Simulation summary

| Compound | Space group | Case | Method | Remark | Result |
|---|---|---|---|---|---|
| LiLa2AuO2Se2 | P-4m2, tetragonal | biaxial ε∥ = +2.4%, (001) plane | DFT-LDA | - | energy relative to the unstrained cell 8.474 meV/atom; mean in-plane stress, positive in tension 3.084 GPa |
| InGa3P3As | R3m | -1% biaxial strain in the (0001) plane | rVV10 | - | energy relative to the unstrained cell 2.231 meV/atom; mean in-plane stress, positive in tension -1.501 GPa |
| monoclinic wolframite-type CuWO4 | P2/c | +3% biaxial strain in the (010) plane, other dimensions held | PET-OMat-S (machine-learned potential) | not the ground state | energy relative to the unstrained cell 15.10 meV/atom; mean in-plane stress, positive in tension 6.623 GPa |
| InTaO4 | C2/m, monoclinic | uniaxial strain ε = +1.5% along [010] | PET-MAD-S 1.6 (machine-learned potential) | - | energy relative to the unstrained cell 2.232 meV/atom; uniaxial stress, positive in tension 3.368 GPa |
| hexagonal ZnTe | P63mc, hexagonal | +1.12% [0001]/[1-100] shear strain | PET-MAD-S 1.6+D3(BJ) (machine-learned potential) | - | energy relative to the unstrained cell 0.193 meV/atom; shear stress 0.210 GPa |
| CdS | P42/mnm | -3.6% uniaxial strain along [110], other dimensions held | r²SCAN+D4 | - | energy relative to the unstrained cell 7.601 meV/atom; uniaxial stress, positive in tension -2.586 GPa |
| sphalerite (ZnS) | - | biaxial ε∥ = -1%, (111) plane | GGA-PBEsol | - | energy relative to the unstrained cell 2.175 meV/atom; mean in-plane stress, positive in tension -1.660 GPa |
| HfO2 | Pca21, orthorhombic | biaxial ε∥ = -2%, (001) plane | r²SCAN | - | energy relative to the unstrained cell 14.05 meV/atom; mean in-plane stress, positive in tension -10.42 GPa |
| SnS2 | Fd-3m, cubic | +3.6% [001]/[110] shear strain | GGA-PBEsol | - | energy relative to the unstrained cell 3.251 meV/atom; shear stress 1.250 GPa |
| HgZn4S5 | I-4, tetragonal | under biaxial strain of +1.6% in the (001) plane, other dimensions fixed | r²SCAN+SOC | - | energy relative to the unstrained cell 5.115 meV/atom; mean in-plane stress, positive in tension 2.400 GPa |
| ZrWCoSi2 | I-4m2, tetragonal | biaxial ε∥ = +1.5%, (110) plane | SevenNet-l3i5 (machine-learned potential) | - | energy relative to the unstrained cell 6.037 meV/atom; mean in-plane stress, positive in tension 4.147 GPa |
| zinc-blende HgSe | - | biaxial ε∥ = +1%, (110) plane | PET-OMat-S (machine-learned potential) | - | energy relative to the unstrained cell 1.338 meV/atom; mean in-plane stress, positive in tension 0.677 GPa |
| Ge2Si | Imm2, orthorhombic | uniaxial strain ε = -4.5% along [001] | GFN1-xTB (tight binding) | - | energy relative to the unstrained cell 10.67 meV/atom; uniaxial stress, positive in tension -3.039 GPa |
| InGaPAs | R3m, rhombohedral | biaxial ε∥ = -1.5%, (0001) plane | GGA-PBEsol | - | energy relative to the unstrained cell 4.871 meV/atom; mean in-plane stress, positive in tension -2.215 GPa |
| MgSbO2F | P21/m, monoclinic | uniaxial strain ε = +2% along [001] | BEEF-vdW | - | energy relative to the unstrained cell 1.134 meV/atom; uniaxial stress, positive in tension 1.312 GPa |
| CaMgO2 | Pmmn, orthorhombic | biaxial ε∥ = +2.4%, (001) plane | r²SCAN | - | energy relative to the unstrained cell 11.65 meV/atom; mean in-plane stress, positive in tension 6.495 GPa |
| NbPtGa | F-43m, cubic | uniaxial strain ε = -1% along [001] | DFT-LDA | - | energy relative to the unstrained cell 0.827 meV/atom; uniaxial stress, positive in tension -1.466 GPa |
| rock-salt ZrN | Fm-3m | +6.75% shear strain between [001] and [110] | rVV10 | doubtful | energy relative to the unstrained cell 18.41 meV/atom |
| In4AlPAs4 | R3m | -3% uniaxial strain along [11-20] | r²SCAN+rVV10 | - | energy relative to the unstrained cell 6.782 meV/atom; uniaxial stress, positive in tension -2.768 GPa |
| zinc-blende BP | F-43m | -3.6% uniaxial strain along [001], other dimensions held | BLYP | - | energy relative to the unstrained cell 16.62 meV/atom; uniaxial stress, positive in tension -12.24 GPa |
| CsAlS2 | C2/c, monoclinic | uniaxial strain ε = +2.4% along [010] | MACE-MPA-0 (machine-learned potential) | - | energy relative to the unstrained cell 0.857 meV/atom; uniaxial stress, positive in tension 0.355 GPa |
| Al5P2As3 | I-4m2, tetragonal | biaxial ε∥ = -2%, (110) plane | PET-MAD-S 1.6 (machine-learned potential) | - | energy relative to the unstrained cell 6.318 meV/atom; mean in-plane stress, positive in tension -2.381 GPa |
| Ag2CdSiSe3Te | Cm, monoclinic | biaxial ε∥ = +1.5%, (100) plane | SOGGA | - | energy relative to the unstrained cell 2.339 meV/atom; mean in-plane stress, positive in tension 1.044 GPa |
| GaAlP2 | R3m, rhombohedral | biaxial ε∥ = -0.75%, (0001) plane | PET-OMAD-S (machine-learned potential) | - | energy relative to the unstrained cell 1.268 meV/atom; mean in-plane stress, positive in tension -1.347 GPa |
| Li3Sb | Fm-3m | +1% biaxial strain in the (001) plane | r²SCAN | - | energy relative to the unstrained cell 0.408 meV/atom; mean in-plane stress, positive in tension 0.487 GPa |
| AlAsO4 | I-4, tetragonal | biaxial ε∥ = +2%, (001) plane | CHGNet 0.3.0 (machine-learned potential) | - | energy relative to the unstrained cell 1.368 meV/atom; mean in-plane stress, positive in tension 0.677 GPa |
| Al3PAs2 | I-4m2, tetragonal | biaxial ε∥ = -2%, (001) plane | PBEsol+D3 | - | energy relative to the unstrained cell 6.416 meV/atom; mean in-plane stress, positive in tension -2.402 GPa |
| Al2GaB2P5 | Cm, monoclinic | +4.5% uniaxial deformation along [010], cell otherwise fixed | GGA-PBEsol | - | energy relative to the unstrained cell 18.36 meV/atom; uniaxial stress, positive in tension 7.611 GPa |
| GaAl2P2As | I-4m2, tetragonal | biaxial ε∥ = +3%, (001) plane | mBEEF | - | energy relative to the unstrained cell 16.00 meV/atom; mean in-plane stress, positive in tension 3.777 GPa |
| SrSeO4 | I41/a, tetragonal | under biaxial strain of -2.25% in the (001) plane, other dimensions fixed | PET-MAD-S 1.6 (machine-learned potential) | - | energy relative to the unstrained cell 9.366 meV/atom; mean in-plane stress, positive in tension -5.136 GPa |
| CaV2O6 | C2/m | -0.5% uniaxial strain along [001] | vdW-DF2 | - | energy relative to the unstrained cell 0.112 meV/atom; uniaxial stress, positive in tension -0.265 GPa |
| GaAlS2Se | Cm, monoclinic | biaxial ε∥ = +1%, (100) plane | SG4 | - | energy relative to the unstrained cell 0.996 meV/atom; mean in-plane stress, positive in tension 0.820 GPa |